| Compound | Symmetry | Method | Remark | Result | experiment |
|---|---|---|---|---|---|
| Ga3FeSc | Pm-3m | r2SCAN meta-GGA | the magnetic order is undecided | largest atomic moment 2.27 μB; magnetisation 0.00 T; size of the spin polarisation at Fermi level 0.00 %; lead of parallel spins over the best other order -168 meV per magnetic atom | - |
| Ag2GeS3 | Cmc2_1 | derived from a search for surface states (r²SCAN+rVV10) | - | share of the crystal's semilocal gap that the face keeps 100 % | - |
| spinel Ga2ZnO4 | Fd-3m | r²SCANh | - | theoretical least direct gap 4.41 eV; density 6.24 g/cm³; energy above competing phases -55 meV/atom | density 6.15 g/cm³ |
| SnZn12Si5O24 | P1 | an optimally tuned hybrid (PBE-based) | - | tuned share of exact exchange at short range 27.5 %; spread of the Wannier function that it's tuned on 0.90 Å² | - |